| compound | case | method | remark | result |
|---|---|---|---|---|
| amorphous Al2O3 with 7.2 F per nm², with adsorbed SF6 | intact molecule, surface coverage 0.90 nm^-2 | rev-vdW-DF2//r²SCAN+rVV10 | not checked against measurements; one small patch, and a learned potential made the glass; the surface is metastable, as it has a lower form | adsorption energy (negative if bound) -0.31 eV |
| amorphous InGaZnO4 (cooled at 3 K/ps) | O atom (neighbours Ga at 1.96 Å (which has 5 O), Zn at 2.00 Å (4 O), In at 2.08 Å (4 O); 2.62 Å from the defect) at an O vacancy holding one H (charge +1; as H on metal; the missing O was bonded to 1 Ga and 2 Zn; nearest metals Ga at 1.5 Å, Zn at 2.0 Å, Zn at 2.6 Å, Ga at 2.9 Å and Ga at 2.9 Å) | r²SCAN ΔSCF | not checked against measurements; a learned potential made the glass; includes a lasting rearrangement of the glass; without the cell's charged background, about 0.2 eV higher per unit of positive charge | core-level O 1s binding-energy shift (relative to its element's mean in the defect-free film) -0.52 eV |
| Rh(111) under a methylated silica monolayer that faces it with 2 metal-bound oxygens and 2 hydroxyl groups per Si8O12 cell | low-k dielectric model | r²SCAN+rVV10 | an idealized interface | shortest Rh-H distance 2.57 Å; shortest Rh-O distance 2.06 Å; shortest Rh-Si distance 3.45 Å; work function including the monolayer's own dipole 3.93 eV; Bader charge of the monolayer per cell -1.24 e |
| free-standing (100)-oriented anatase TiO2 film (I41/amd, 4 cation layers thick) | clean surface | one-shot HSE06 on r²SCAN+rVV10 orbitals and geometries | not checked against measurements; one-shot gaps come out too wide in this compound; the k-mesh can miss a band edge | electron affinity (mean of both faces) 3.86 eV; calculated band gap (counting any surface states) 4.34 eV |